Simulation summary

formula	case	theory	remark	quadrupole coupling C_Q of ¹⁷O [MHz]
a-InGaZnO$_4$ (low density, 5.24 g/cc)	O atom (bonded to 2 In and 2 Ga; to 2 In and 1 Ga without the defect; 2.82 Å from the defect) at an O vacancy holding two H (charge +2; as one H on metal and a hydroxyl; the missing O was bonded to 1 In, 1 Ga and 1 Zn; nearest metals Ga at 1.6 Å, Zn at 2.0 Å, Zn at 3.0 Å, In at 3.0 Å and In at 3.6 Å)	HSE06 on r2SCAN geometries	such values missed their lab check; a learned potential made the glass	2.95